First-principles data

With r²SCAN-D4/SMD//B3LYP-D4, we obtain for Ti–O bond breaking mediated by two HF in the TiO2 model compound Ti(OH)3-OTi(OH)3 in water (explicit solvation by 3 further H2O, 1 mol/L etchant with its constituents already together, a pathway other than the lowest identified, initiated by coordination of the new group to the metal) (remark: this method missed its lab check; the metal has fewer neighbors than in many solids, so may react far more easily than its film; the metal may hold too few waters; ωB97M-V's barriers on metals are below measured ones; forms with a further bridge, which can be much lower, were left out) an activation free energy at 25 °C (largest rise from the reactants or any earlier minimum) of 40.1 kJ mol⁻¹. Calculations on a Zn atom (neighbours O at 1.96, 2.04, 2.07, 2.07 and 2.39 Å; nearest metal In at 2.97 Å; 2.18 Å from the defect) at interstitial H (charge +1; as a hydroxyl; nearest metals Zn at 2.2 Å, In at 2.5 Å, In at 2.6 Å, In at 2.7 Å and In at 2.9 Å) in amorphous In-Ga-Zn oxide (In:Ga:Zn = 10:1:1) with r²SCAN ΔSCF (remark: not checked against measurements; a learned potential made the glass; without the cell's charged background, about 0.2 eV higher per unit of positive charge) yield a Zn 2p BE shift vs. mean Zn BE of the defect-free film of 0.15 eV. With DFT-PBEsol, we obtain for the band of the antisymmetric N-H stretch of weakly hydrogen-bonded NH2 bonded to Ga (6 modes per cell) on GaN(10-10), with one NH2 on each top Ga and one H on each top N (1.0 nm² cell) (remark: not checked against measurements) an integrated IR absorption intensity per cell, polarised along the surface normal of 1.0 km/mol. With r²SCAN on HSE06 geometries, we obtain for interstitial H in monoclinic ZrO2 (P21/c) (charge 0, spin 1/2, about C1 symmetry, nucleus: Zr with 7 O at 2.05 to 2.30 Å, 5.71 Å from the atom with the most spin) (remark: hardly checked against measurements for such a metal; this charge is never the stable one; much of the isotropic part may be the PAW potential's error; the isotropic part is numerically unsure by about 3 MHz; the orbital term is left out, and may be large; the isotropic part lacks core polarization; in a test radical the isotropic part was over 25% off the all-electron value) an a_iso(⁹¹Zr) of -5.01 MHz. With TASK, we obtain for interstitial O near the a-HfO2/a-In3GaZn2O8 interface (0.4 Å into the amorphous In3GaZn2O8 from interface 1, bonded to 1 Hf + 1 O + 2 Zn at charge 0, bonded to 2 In + 2 Zn at charge -2) (remark: one site in one model; not converged with the cell's size; the same calculation in HSE06 missed its lab check) a U_eff (q = -1) of -0.65 eV. Calculations on Al on Ga's site next to Si on Ga's site in InGaZnO4 (P2/m) (Ga and Zn ordered in rows, charge +1, C1 but nearly Cs symmetry, atom: the defect's Si, with 4 O as neighbours) with DFT-r2SCAN yield a single-atom spring constant k_max along the stiffest direction with all other atoms clamped of 45.0 eV/Å², a middle eigenvalue of the on-site force-constant matrix with all other atoms held fixed of 41.6 eV/Å² and a lowest eigenvalue of the single-atom Hessian (all other atoms frozen) of 30.7 eV/Å². With ωB97X-D3(BJ), we obtain for MoOCl4 + SiH2I2 → MoOCl3I + SiH2ClI (gas-phase ligand exchange) a ΔrS(298 K, 1 bar) of 19.3 J/(mol K) and a reaction zero-point energy change ΔE_ZPE of 0.2 kJ mol⁻¹. Calculations on the reaction CH* → C* + H* on Si-terminated C54-TiSi2(111) with harmonic transition-state theory on rev-vdW-DF2 (remark: this method missed its lab check on barriers; the surface itself rearranges) yield a log10 of the reverse rate constant in s⁻¹ at 300 °C, per site at unit coverages of 5.2. With DD-PBE0 on HSE06 geometries, we obtain for a defect pair of O substituting for C and H in an interstitial position (O_C–H_i) in 4H-CSi (P6_3mc, #186) (4H polytype, charge 0, spin 1/2, on the quasi-cubic site of C, about C1 symmetry, nucleus: O with 2 Si at 1.64 to 1.65 Å, part of the defect, 2.61 Å from the atom with the most spin) (remark: this charge is never the stable one) an isotropic hyperfine interaction with the oxygen-17 nucleus of -19.3 MHz, an anisotropic part b of the ¹⁷O hyperfine interaction (A∥ = a_iso + 2b) of -7.18 MHz, a nuclear quadrupole coupling constant of ¹⁷O of -5.74 MHz and a spin density integrated over the atom's Voronoi cell of 0.057 electrons. With RPBE + dilute-defect thermodynamics, we obtain for SiTi (Pnma, #62) (0.2 atomic percent excess titanium) (remark: the same calculation in r2SCAN missed its lab check on diffusion in compounds) an effective activation energy for Si vacancy-mediated diffusion along the a axis at 300 °C (formation + migration) of 3.21 eV, an effective activation energy for Ti vacancy-mediated diffusion along the a axis at 300 °C (formation + migration) of 6.89 eV, a Q_eff for a-axis diffusion via divacancies at 300 °C, E_f + Em of 5.21 eV and an effective activation energy for Si interstitial-mediated diffusion along the a axis at 300 °C (formation + migration) of 6.16 eV. Calculations on a Cl atom (bonded to W, and to Al and 2 Ru of the surface) of intact adsorbed WCl6 on bare RuAl(110) (coverage 1.00 per nm²) with PBEsol ΔSCF on r²SCAN+rVV10 geometries (remark: not checked against measurements; at best metastable, as a reacted form is lower) yield a Cl 2p3/2 BE shift (after adding the work function of the surface without adsorbates, reference: Cl attached to W in WCl6 vapor) of -1.38 eV. With DD-PBE0 on HSE06 geometries, we obtain for Ni on Zn's site in wurtzite ZnO (P63mc) (charge +1, spin 3/2, about C3v symmetry, nucleus: Ni with 4 O at 1.86 to 1.87 Å, part of the defect and with the most spin) (remark: transition-metal guests' couplings missed their lab check; much of the isotropic part may be the PAW potential's error; the orbital term is left out, and may be large) an isotropic ⁶¹Ni hyperfine interaction of 72.9 MHz. Calculations on the etch step *AlF2 + HCl(g) → *AlF2-Cl + H (on 1 N) (HCl splitting its H-Cl bond) on AlN(0001), with three F for every four top Al atoms (simulation cell with a 1.00 nm² cross-section parallel to the surface) with HSE06-D3(BJ)//r²SCAN+rVV10 (remark: not checked against measurements; a higher saddle may lie on the way; a lower path may exist; other bonds change too; the polar slab has an unscreened field; the product isn't quite the equation's; the saddle covers only a later part of the step; the saddle covers only part of the step) yield an Ea,rev of 0.88 eV. With harmonic transition-state theory on optB88-vdW//rev-vdW-DF2, we obtain for the reaction SiCl* → Cl* + Si* on Ni/Si-terminated NiSi(010) (axes b < a < c) (remark: the same calculation in rev-vdW-DF2 missed its lab check on barriers; the saddle is mainly another motion than the bond's breaking) a decadic logarithm of the forward rate coefficient in s⁻¹ at 200 °C of 7.3, a decadic logarithm of the forward rate coefficient in s⁻¹ at 300 °C of 8.2, a decadic logarithm of the forward rate coefficient in s⁻¹ at 400 °C of 8.8 and a log10 of the reverse rate constant in s⁻¹ at 300 °C, per site at unit coverages of 8.7. With optB88-vdW//rev-vdW-DF2, we obtain for the reaction star-C4* → CCC* + C* on Ni-terminated δ-Ni2Si(100) (axes b < a < c) (star-C4: three bare carbon atoms around a fourth) (remark: not checked against measurements; the surface itself rearranges) an energy change of the surface reaction, each species adsorbed on its own of -0.03 eV. With DFT-r2SCAN, we obtain for an unsupported nanowire of diameter 0.92 nm with its axis along [2-1-10], made of NTa (P-6m2, #187) (wire stoichiometry Ta9N9, 18 atoms in the 1D unit cell) (remark: this method missed its lab check on elements' work functions; magnetic here, unlike the bulk, perhaps spuriously) an electron work function of 4.51 eV.